orthorhombic BaSrZrHfO6 in Pmmm, no. 47, at 5 GPa | DFT-PBEsol | longest center-to-vertex distance in the Sr coordination polyhedron 2.905 Å | ΔV/V0 -2.740 %
ZrTaTi2Si4 in Pmmm, -3.6% biaxial strain in the (100) plane | PET-OMAD-S (machine-learned potential) | energy difference ΔE with respect to the unstrained lattice 20.02 meV atom⁻¹ | average in-plane stress (σxx + σyy)/2 (tensile > 0) -5.659 GPa
orthorhombic Na9Sn4 in Cmcm, no. 63, +2% biaxial strain in the (001) plane | DFT-PBEsol | calculated band-gap energy 0.00 eV
tetragonal Mg7V in I4/mmm, no. 139 | LAK (remark: doubtful: it includes the strain energy of another functional's geometry) | enthalpy of formation 0.08 eV/atom
monoclinic NbTiSiGe in Pm, no. 6, on the lattice of ZrTiSiGe | DFT (LDA) | density of states within about 0.2 eV of the Fermi energy 0.617 states/eV per atom
trigonal WAlN2 in P3m1, no. 156, +1.2% biaxial strain in the (0001) plane | DFT-r2SCAN | unit-cell edge length a 3.014 Å | unit cell dimension c 5.739 Å | crystallographic density Dx 8.786 g/cm³ | mean nearest-neighbour (NN) spacing 1.903 Å | shortest Al–neighbor distance in the first coordination shell 1.849 Å | longest center-to-vertex distance in the Al coordination polyhedron 1.874 Å
C14 NbMn2 | DFT-r2SCAN | density of states within about 0.4 eV of the Fermi energy 1.372 states/eV per atom
rhombohedral AgCuPdSn in R3m, no. 160, at 3 GPa | DFT-PBEsol | calculated band-gap energy 0.00 eV
trigonal GeBi2Sb2Te7 in P3m1, no. 156, +0.5% biaxial strain in the (0001) plane | HSE06@PBE (remark: doubtful: the step to a band edge, which was taken from another method's bands, may not hold here) | calculated band-gap energy 0.42 eV
CdZn3Se4 in P3m1 | Stillinger-Weber (force field) | bulk modulus K 63 GPa
trigonal Mg2Cd2Se3Te in P3m1, no. 156, +1.2% biaxial strain in the (0001) plane | PBE0 | calculated lowest direct band-gap energy E_dir 2.523 eV
tetragonal CsRbGe2Br6 in P4/mmm, no. 123 | DFT-HSE06 | calculated lowest direct band-gap energy E_dir 1.265 eV
rhombohedral TiGe2N4 in R3m, no. 160 | DFT-PBE | enthalpy of formation -0.30 eV/atom
monoclinic ScSbSeTe2 in Cm, no. 8 | PBE+D3(BJ) | average distance from the Sc site to its 6 nearest neighbors 2.861 Å
tetragonal NbVO4 in I-4m2, no. 119 | DFT-PBE | density of states within about 0.2 eV of the Fermi energy 0.506 states/eV per atom | spin polarisation near the Fermi level 88.95 % | max. atomic spin moment ms 1.677 Bohr magnetons
orthorhombic InGaAlSb3 in Imm2, no. 44 | PET-OMat-S (machine-learned potential) | bulk modulus K 42 GPa